Computed values

Pd2TeSe2S (P21), (100) surface, 6.1 Å film | DFT-r2SCAN | calculated E_g (direct): 0.943 eV
MgTlO6I (P312) | optPBE-vdW (remark: doubtful: it includes the strain energy of another functional's geometry) | formation enthalpy: -1.1 eV per atom